Task: estimate the r2SCAN result for Pt on Si's site in beta-Si3N4 (P63/m) (charge -2, atom: Si with 4 N at 1.69 to 1.80 Å and 1 Pt at 2.42 Å, 2.4 Å from the defect) (remark: the ground state's spin is unsure).
Answer: Si Bader charge q (ground state) 3.06 e and change in Si Bader charge relative to the perfect crystal -0.02 e

Task: estimate the r²SCAN on r²SCAN+rVV10 geometries result for a surface Si atom (bonded to 3 Ge, and to Si of the adsorbate; level with the adsorbate-free surface's top heavy atom) beside the adsorbed product of the step Si-H* + SiH2(NEt2)2 → Si-SiH2(NEt2)* + HNEt2 on hydrogen-passivated Si0.5Ge0.5(100)-2×1 surface (one H on each dimer atom) (coverage 0.82 per nm²) (remark: one random arrangement of the alloy; the product may have lower forms).
Answer: ground-state QTAIM charge of Si 0.09 e and Bader charge on core-ionised Si, counting the hole's positive charge -0.83 e

Task: estimate the r²SCAN on r²SCAN+rVV10 geometries result for a surface Si atom (bonded to H and 2 Si, and to F of the adsorbate; 1.6 Å below the adsorbate-free surface's top heavy atom) beside reacted SF6 (split into F4S (with no bond to the surface) and 2 × F (on Si)) on (NH2 + H)/Si(100)-(2×1) (one pair per dimer, all NH2 on one side of the row) (coverage 0.85 per nm²) (remark: other products may be lower).
Answer: ground-state QTAIM charge of Si 1.36 e and Bader charge on core-ionised Si, counting the hole's positive charge 0.52 e

Task: estimate the r²SCAN on r²SCAN+rVV10 geometries result for a surface Si atom (bonded to 2 Si and 4 Ti, and to C of the adsorbate; 0.1 Å below the adsorbate-free surface's top heavy atom) beside intact adsorbed CH2 on bare TiSi2 (001) substrate (C54 phase) (coverage 0.64 per nm²) (remark: the thin slab distorts; the surface is metastable, as it has a lower form).
Answer: ground-state QTAIM charge of Si 0.10 e and Bader charge on core-ionised Si, counting the hole's positive charge -0.66 e

Q: What does r²SCAN on r²SCAN+rVV10 geometries give for a Si atom (bonded to 2 H and 2 N) of intact adsorbed SiH2(NEt2)2 on uncovered (0001) face of ruthenium (coverage 0.63 per nm²) (remark: at best metastable, as a reacted form is lower)?
A: The ground-state QTAIM charge of Si is 2.85 e.

Task: estimate the r2SCAN result for the Si_Zr-Mg_Zr associate in monoclinic ZrO2 (#14) (charge -2, atom: Si with 4 O at 1.64 to 1.73 Å and 1 Mg at 2.87 Å, part of the defect).
Answer: Si Bader charge q (ground state) 3.15 e